Calculated properties

- ZnCuAl<sub>4</sub>O<sub>8</sub> (zinc copper aluminum oxide) [#216]: PBEsol+U magnetic moment 0.07 μ_B/atom
- Mn<sub>2</sub>RuAuSb<sub>2</sub> (manganese ruthenium gold antimonide) [#115], +1% uniaxial deformation along [110]: PBEsol+SOC magnetic moment 1.18 μ_B/atom
- Co<sub>4</sub>Pt<sub>5</sub>Cu intermetallic [#123]: GAM magnetic moment 1.02 μ_B/atom
- Fe<sub>2</sub>Cr<sub>3</sub>Se<sub>8</sub> (iron chromium selenide) [#160]: optB88-vdW magnetic moment 0.54 μ_B/atom